GGA-PBEsol run on TiRhPtCu [No. 47] finished: lowest optical phonon at the zone centre (negative if imaginary) = 127.7 cm⁻¹
r²SCAN run on Hf2N2Se [P63/mmc] finished: calculated smallest direct gap = 2.194 eV
PET-OMat-S (machine-learned potential) run on NiCo2Sn2 [No. 51] finished: shear modulus (Hill average) = 61.51 GPa, Young's modulus (Hill average) = 160.8 GPa, Poisson's ratio (Hill average) = 0.307, longitudinal speed of sound in a polycrystal = 4.947 km/s, transverse speed of sound in a polycrystal = 2.608 km/s, elastic Debye temperature = 350.4 K
GGA-PBEsol run on Mg3Y3ZnSi2 [P-62m] (remark: without LO-TO splitting) finished: top optical phonon = 304 cm-1
SevenNet-0 (machine-learned potential) run on LaRu12B6 [No. 166] finished: shear modulus (Hill average) = 47.81 GPa, Young's modulus (Hill average) = 132.9 GPa, elastic constant C11 = 271.4 GPa, elastic constant C12 = 184.2 GPa, elastic constant C13 = 155.9 GPa, elastic constant C33 = 273.1 GPa
SCAN+rVV10 run on Cd2Mg2SeTe3 [P3m1] finished: energy of formation = -0.8 eV/atom
DFT-LDA run on Ca4Co3Ir3Pb2 [R-3m] finished: density of states within about 0.4 eV of the Fermi level = 1.079 states/eV per atom, spin polarisation near the Fermi level = -36.64 %, largest spin moment on one atom = 1.323 μB
r²SCAN+D3(BJ)+SOC run on Y3Ru2Zn4 [No. 12] finished: density of states within about 0.2 eV of the Fermi level = 0.570 states/eV per atom
EV93 run on AgCdAsS4 [No. 82] finished: mean electronic relative permittivity = 5.367, long-wavelength refractive index (mean over directions) = 2.317
GGA-PBEsol run on Pb2ZrO6 [No. 164], at the lattice parameters of Ce2ZrO6 finished: mean distance to the nearest neighbour = 2.255 Å, mean distance from the Pb site to its 8 nearest neighbours = 2.313 Å
optB88-vdW run on Y3C [No. 166], at a pressure of 0.5 GPa finished: density of states within about 0.2 eV of the Fermi level = 1.099 states/eV per atom, mean Fermi velocity = 1.897 10⁵ m/s
r²SCAN run on Rb2InAsBr6 [No. 148] finished: volume = 36 Å³/atom